Calculated properties

Task: estimate the transition-state theory on rev-vdW-DF2//r²SCAN+rVV10 result for the reaction O-Mn(EtCp)* + N2H4 → O-Mn(NHNH2)* + EtCpH (co-reactant's ligand exchange; following O-H* + Mn(EtCp)2 → O-Mn(EtCp)* + EtCpH; the grafted Mn is bonded to one O and one OH of the surface) on α-cristobalite SiO2(101) with 4.9 single silanols per nm² (1.63 nm² cell) (remark: r2SCAN+rVV10 missed its lab check on barriers; the products lie above the transition state).
Answer: log10 of the rate of crossing the barrier in s⁻¹ (from the gas at 1 Torr, per free site, 100 °C) 0.4, log10 of the rate of crossing the barrier in s⁻¹ (from the gas at 1 Torr, per free site, 200 °C) 0.4, log10 of the rate of crossing the barrier in s⁻¹ (from the gas at 1 Torr, per free site, 300 °C) 0.4, log10 of the rate of crossing the barrier in s⁻¹ (from the gas at 1 Torr, per free site, 400 °C) 0.5, log10 of the rate constant of crossing the barrier in s⁻¹ (from the adsorbed state, 100 °C) 2.0 and log10 of the rate constant of crossing the barrier in s⁻¹ (from the adsorbed state, 200 °C) 4.1

Task: estimate the r2SCAN result for an H atom (neighbours Zn at 1.65 Å (which has 3 O), Ga at 1.77 Å (4 O); nearest O at 2.52 and 2.54 Å) at an O vacancy with one H 3.5 Å away (charge 0; as H on metal; the missing O was bonded to 1 Ga and 3 Zn; the metals nearest to the vacant site are Zn at 1.6 Å, Zn at 2.0 Å, Zn at 2.0 Å, Zn at 2.2 Å and Zn at 3.2 Å) in amorphous In-Ga-Zn-O (In:Ga:Zn = 2:1:3) (remark: a learned potential made the glass; this form is never the stable one in HSE06).
Answer: net s spin on the atom (in its PAW sphere) 0.001 electrons

Task: estimate the LAK on r²SCAN geometries result for an O atom (bonded to 3 Zn; 3.08 Å from the defect) at an O vacancy (charge +2; the missing O was bonded to 1 Ga and 3 Zn; nearest metals Zn at 2.5 Å, Zn at 2.7 Å, Zn at 2.8 Å, Zn at 2.9 Å and Ga at 3.0 Å) in amorphous Ga-Zn oxide (Ga:Zn = 1:2) (remark: such values missed their lab check; a learned potential made the glass; includes a lasting rearrangement of the glass).
Answer: quadrupole coupling C_Q of ¹⁷O 3.78 MHz

Q: What does HSE06 band edges on the r²SCAN+rVV10 line-up give for a ferroelectric Pca2_1 Hf$_{0.5}$Zr$_{0.5}$O$_2$(111) film sandwiched between Ru(0001) electrodes under short-circuit conditions (6 cation planes, ordered alloy, hcp Ru strained to fit the film, single-domain abrupt model, P vs cubic fluorite, top-interface electrode layer of Ta instead of Ru, P↓ away from the top) (remark: this method missed its lab check; an electrode reconstructed)?
A: The electron barrier (interface that the polarization points away from) is 1.69 eV, the electron barrier (interface that the polarization points toward) is 2.45 eV, the hole barrier (interface that the polarization points away from) is 4.05 eV and the hole barrier (interface that the polarization points toward) is 3.28 eV.

Task: estimate the binary-encounter-Bethe (BEB) theory on G0W0 levels//ωB97X-D3(BJ) result for gaseous Zr(vinyl)(OMe)3 (name: trimethoxo(vinyl)zirconium) (remark: not checked against measurements).
Answer: total electron-impact ionization cross section at 70 eV 25.1 Å², total electron-impact ionization cross section at 100 eV 24.7 Å², total electron-impact ionization cross section at 200 eV 19.9 Å², total electron-impact ionization cross section at 500 eV 11.9 Å² and total electron-impact ionization cross section at 1000 eV 7.24 Å²

Task: estimate the HSE06 ΔSCF on r²SCAN+rVV10 geometries result for a C atom (in C3H9Si; bonded to 3 H and Si; C-Si 1.88 Å) of reacted SiMe3Cl (split into C3H9Si (on O) and Cl (on Sn)) on bare rutile SnO2(110) (coverage 0.78 per nm²) (remark: its lab check passed, but had no case like this; other products may be lower).
Answer: core-level C 1s binding energy (from the vacuum level of the adsorbate-free surface, calibrated to one measured line) 290.22 eV

Task: estimate the PBEsol ΔSCF on r²SCAN+rVV10 geometries result for an F atom (bonded to Al and 2 Ru of the surface) of reacted SF4 (split into FS (on Ru), F (on Al) and 2 × F (on Al and Ru)) on bare (110) face of RuAl (1.00 nm⁻² coverage) (remark: not checked against measurements; other products may be lower).
Answer: core-level F 1s binding-energy shift (relative to F bonded to S in gaseous SF4, a mean over 4 such atoms, after adding the adsorbate-free surface's work function) -4.78 eV

Task: estimate the HSE06-D3(BJ)//r²SCAN+rVV10 result for the reaction N-SiH2(NHtBu)* + H → N-SiH(NHtBu)* + H2 (hydrogen abstraction by a radical; following N-H* + SiH2(NHtBu)2 → N-SiH2(NHtBu)* + tBuNH2; the grafted Si is bonded to one NH of the surface) on β-Si$_3$N$_4$(0001) slab with 6.0 NH$_2$ and 6.0 NH surface sites per nm² (simulation box cross-sectional area: 1.50 nm2).
Answer: computed gap of the thin slab with its surface states (before the step) 4.18 eV, highest occupied level of the slab (before the step, relative to vacuum) -4.97 eV, lowest unoccupied level of the slab (before the step, relative to vacuum) -0.79 eV, computed gap of the thin slab with its surface states (at the transition state) 3.37 eV, computed gap of the thin slab with its surface states (after the step, with any gaseous product gone) 2.78 eV and highest occupied level of the slab (after the step, with any gaseous product gone, relative to vacuum) -4.44 eV

Q: What does ωB97M-V/SMD//B3LYP-D4 with 12 explicit outer waters give for the complexation reaction [Ir(H$_2$O)$_6$]³⁺ + C$_2$H$_8$N$_2$ = [Ir(C$_2$H$_8$N$_2$)(H$_2$O)$_4$]³⁺ + 2 H$_2$O in water (ligand, in any protonation state: ethylenediamine) (remark: this method missed its lab check; the method's mean absolute error on like measurements is 2.5 log units; a structure keeps a stray imaginary mode)?
A: The log10 of the binding constant at 25 °C is 27.5 and the standard Gibbs energy of reaction at 25 °C is -157.0 kJ/mol.

Q: What does r2SCAN give for diffusion of the Mo vacancy along the coincidence interface of tetragonal MoSi2(110) with N-terminated TiN(111) (matched at 4:9 surface cells, rotated by 0.1°, TiN strained by 0.9% and 0.6%) (remark: this method missed its lab check; an idealized interface; not relaxed in its magnetic state)?
A: The segregation energy from the same defect in bulk MoSi2 (negative if bound) is -3.02 eV.

Q: What does r²SCAN-D4/SMD//B3LYP-D4 give for the aqueous cleavage of the Si-N bond of Si(NH2)3-NH2 (a cluster model of silicon nitride) by HF (2 further explicit waters, etchant at 1 mol/L, associative path) (remark: this method missed its lab check; ωB97M-V's Si-N barriers are far below those from measured etch rates)?
A: The Gibbs energy barrier at 25 °C (largest rise from the reactants or any minimum reached first) is 17.7 kJ/mol and the log10 of the Eyring rate per bond in s⁻¹ (25 °C, 1 mol/L of etchant) is 9.7.

Task: estimate the r2SCAN result for an O atom (bonded to 2 In and 1 Ga; 3.24 Å from the defect) at an O vacancy (charge 0; the missing O was bonded to 2 In and 1 Ga; nearest metals In at 1.7 Å, Ga at 1.8 Å, In at 2.6 Å, Zn at 3.7 Å and Ga at 3.8 Å) in amorphous In-Ga-Zn-O (In:Ga:Zn = 10:1:1) (remark: not checked against measurements; a learned potential made the glass; with the core hole its sign may differ).
Answer: initial-state O 1s binding-energy shift (relative to its element's mean in the defect-free film) -0.05 eV and initial-state O 1s binding-energy shift (relative to the same atom without the defect) -0.03 eV

Task: estimate the HSE06 result for a near-interface Ge dangling-bond defect backed by one Ge and two Si at SiO$_2$ on relaxed Si$_{0.5}$Ge$_{0.5}$(001) (1.4 Å into the Si0.5Ge0.5 from interface 1, total charge 0, reaction: Ge-F + H2O → Ge-OH + HF) (remark: one path at one site in one model; not checked against measurements).
Answer: forward barrier 1.03 eV, reverse barrier 0.85 eV and reaction energy (final less initial state) 0.18 eV

Q: What does ωB97M-V/SMD//B3LYP-D4 give for the reaction of OH⁻(aq) with the low-k SiOCH model cluster Si(OH)$_3$-CH$_3$ that cleaves the Si–C bond (associative pathway, 4 additional explicit waters, etchant concentration 1 mol/L) (remark: this method missed its lab check; B3LYP-D4 and ωB97M-V disagree, so the saddle may be misplaced)?
A: The Gibbs energy barrier at 25 °C (largest rise from the reactants or any minimum reached first) is 133.6 kJ/mol, the log10 of the Eyring rate per bond in s⁻¹ (25 °C, 1 mol/L of etchant) is -10.6 and the log10 of the second-order Eyring rate constant per bond in L mol⁻¹ s⁻¹ (25 °C, dilute limit) is -8.9.

Task: estimate the r2SCAN result for C on Ge's site next to S on Ge's site in diamond-cubic Ge [Fd-3m] (at the measured lattice, charge 0, C3v symmetry, local vibrational mode: the highest of 2, 2-fold degenerate).
Answer: share of the mode's kinetic energy (on the defect's C) 0.93, share of the mode's kinetic energy (on a Ge 1.95 Å from the defect's C, the highest in share of 3 such) 0.02, share of the mode's kinetic energy (on a Ge 1.95 Å from the defect's C, the 2nd highest in share of 3 such) 0.02 and share of the mode's kinetic energy (on a Ge 1.95 Å from the defect's C, the 3rd highest in share of 3 such) 0.02

Task: estimate the r²SCAN+rVV10 result for vacancy-compensated Sr-doped Pca2₁ Hf$_{0.5}$Zr$_{0.5}$O$_2$, Sr on 3.12% of cation sites and vacancies on 1.56% of O sites ((111) film, -1% biaxial strain, one Zr$_{16}$Hf$_{15}$SrO$_{63}$ SQS).
Answer: mean bond length of Sr 2.433 Å

Q: What does ωB97M-V//ωB97X-D3(BJ) give for gaseous ScCl2(AsH3) (name: (arsine)dichloroscandium) (remark: not checked against measurements)?
A: The adiabatic electron affinity (the anion is in loosely held pieces) is 0.99 eV.

Task: estimate the ωB97M-V//ωB97X-D3(BJ) result for the gas-phase abstraction Ru(C2H5)Cp(CO)2 + F → Ru(CH3CH)Cp(CO)2 + HF (remark: this method missed its lab check on transition metals' reaction enthalpies).
Answer: reaction enthalpy at 298 K -156.6 kJ/mol, Gibbs energy of reaction at 100 °C and 1 bar -167.3 kJ/mol, Gibbs energy of reaction at 200 °C and 1 bar -170.1 kJ/mol, Gibbs energy of reaction at 300 °C and 1 bar -172.9 kJ/mol and Gibbs energy of reaction at 400 °C and 1 bar -175.8 kJ/mol

Q: What does LDA give for tetragonal (P42/nmc) Hf0.5Zr0.5O2 with Y on 6.25% of the cation sites and H on 3.12% of the anion sites (stress-free, one quasi-random Hf15Zr15Y2O62H2 cell) (remark: the same calculation in r2SCAN+rVV10 missed its lab check)?
A: The energy relative to the polar Pca21 phase is 23.4 meV per formula unit.

Q: What does ωB97M-V//ωB97X-D3(BJ) give for gaseous Sb(NEtMe)(OH) (name: (ethylmethylamido)(hydroxo)antimony) (remark: not checked against measurements)?
A: The adiabatic electron affinity is 1.14 eV.

Task: estimate the PBEsol result for a kink in the step along [1-11] on the (110) surface of W [Im-3m] (unreconstructed, from the vicinal (13 11 -4) surface with kinks 9.1 Å apart and terraces 9.3 Å wide, for the W atom with 11 neighbours within 3.28 Å).
Answer: outward displacement from the bulk site (normal to the vicinal surface) 0.00 Å, mean change in its bond lengths from the bulk -0.5 % and centre of its occupied d states (relative to the Fermi level) -2.58 eV

Task: estimate the RPBE//r²SCAN+rVV10 result for the reaction O-H* + AlHMe2 → O-AlMe2* + H2 (first ligand exchange) on hydroxylated α-Al$_2$O$_3$(0001) surface bearing 15.3 bridging OH per nm² (simulation box cross-sectional area: 1.37 nm2) (remark: not checked against measurements).
Answer: adsorption energy before reaction (negative if bound) -0.73 eV and reaction energy (from the separated reactants to the separated products, at the best site found) -1.43 eV

Q: What does PBEsol give for a perovskite superlattice with SrTiO$_3$ and SrZrO$_3$ layered parallel to the (001) plane (2 and 2 cation planes in turn, stress-free, space group Pmc21, pseudocubic axes a ≤ b, single domain at 0 K and fixed strain) (remark: the same calculation in r2SCAN+rVV10 missed its lab check; the cell is polar, so this may be a frozen ferroelectric's response; omits the quantum motion that keeps real SrTiO3 non-polar)?
A: The mean static permittivity is 43.5, the static permittivity normal to the layers is 56.3, the static permittivity along a is 37.0, the static permittivity along b is 37.0 and the static permittivity along c is 56.3.

Q: What does optB86b-vdW give for a 4-layer GaSe slab in the AbbA/CaaC/AbbA/BaaB stacking order (anion positions in capital letters, lowest atomic plane first) (remark: not checked against measurements)?
A: The valence band maximum relative to the vacuum above is -5.407 eV and the conduction band minimum relative to the vacuum above is -4.289 eV.

Task: estimate the ωB97X-D3(BJ) result for the transition state of the gas-phase ligand exchange Ru(acac)2(CO)2 + SiH(CH3)3 → RuH(acac)(CO)2 + Si(CH3)3(OC(CH3)(CHC(CH3)(O))) (singlet path; acac: acetylacetonate).
Answer: Ru-O distance (breaking bond) 2.09 Å, Ru-O Mayer bond order (breaking bond) 0.32, Si-H distance (breaking bond) 1.70 Å, Si-H Mayer bond order (breaking bond) 0.39, Ru-H distance (forming bond) 1.65 Å and Ru-H Mayer bond order (forming bond) 0.54

Task: estimate the ωB97X-D3(BJ) result for the silylation Ru(CH$_2$CHCH$_2$)$_2$(cod) + SiH$_4$ = Ru(CH$_2$CHCH$_2$)(SiH$_3$)(cod) + CH$_3$CHCH$_2$, gas phase (cod: 1,5-cyclooctadiene).
Answer: reaction entropy at 298 K and 1 bar 69.4 J/(mol K) and zero-point contribution to the reaction enthalpy -0.8 kJ/mol

Task: estimate the r2SCAN result for an O atom (bonded to 1 In and 3 Zn; 2.54 Å from the defect) at an O vacancy holding one H (charge +1; as H on metal; the missing O was bonded to 1 In and 3 Zn; nearest metals Zn at 2.1 Å, Zn at 2.2 Å, Zn at 2.4 Å, In at 2.4 Å and Zn at 3.1 Å) in amorphous ternary oxide containing indium and zinc in a mole ratio of 1 to 5 (remark: not checked against measurements; a learned potential made the glass; without the cell's charged background, about 0.2 eV higher per unit of positive charge; with the core hole its sign may differ).
Answer: initial-state O 1s binding-energy shift (relative to its element's mean in the defect-free film) -0.09 eV and initial-state O 1s binding-energy shift (relative to the same atom without the defect) -0.09 eV

Task: estimate the r²SCAN+rVV10 result for anatase-phase TiO$_2$ in which 4 Zn and 8 Ta replace Ti atoms in a cell of 12 formula units (lowest-energy arrangement identified, zero stress, space group P-1) (remark: not checked against measurements).
Answer: computed band gap 3.26 eV

Task: estimate the ωB97X-D3(BJ) result for the post-reactive complex for In(C$_2$H$_5$)Cl$_2$ + Zn(C$_2$H$_5$)$_2$ → In(C$_2$H$_5$)$_2$Cl + Zn(C$_2$H$_5$)Cl (ligand exchange, gas phase) (singlet spin state).
Answer: entropy at 298 K and 1 bar relative to the separated reactants -184.0 J/(mol K), Cl-Zn distance (additional bond between the two reactants) 2.33 Å, Cl-Zn Mayer bond order (additional bond between the two reactants) 0.57 and total Hirshfeld charge on the first reactant's atoms -0.08 e

Q: What does rev-vdW-DF2 give for loss of a C atom from CNH* to the Al-terminated Ni$_2$Al$_3$(10-11) surface, leaving NH* + C* (remark: this method missed its lab check)?
A: The activation barrier from the adsorbed reactant is 1.01 eV.

Task: estimate the transition-state theory on HSE06-D3(BJ) on r²SCAN+rVV10 geometries result for one O2 molecule on free-standing graphene with a divacancy whose 4 rim atoms are replaced by O (remark: not checked against measurements; rough, by a factor of ten or more; no tunnelling).
Answer: log10 of the rate of crossing the barrier through the sheet in s⁻¹ (per opening, from the gas at 1 bar, 25 °C) -65.5 and log10 of the rate of crossing the barrier through the sheet in s⁻¹ (per opening, from the gas at 1 bar, 400 °C) -26.7

Q: What does PBEsol ΔSCF on r²SCAN+rVV10 geometries give for a surface Ta atom (bonded to 5 N, and to C of the adsorbate; 0.5 Å below the adsorbate-free surface's top heavy atom) beside reacted CH3F (split into CH3 (on Ta) and F (on Ta)) on clean, distorted cubic TaN(100) surface (0.65 nm⁻² coverage) (remark: its lab check passed, but had no case like this; the thin slab distorts; the surface is metastable, as it has a lower form; the slab is probably too thin, so it may be 0.4 eV off; its calibration, in a metal, may not carry over; other products may be lower)?
A: The core-level Ta 4f7/2 binding energy (from the Fermi level, calibrated to one measured line) is 23.56 eV.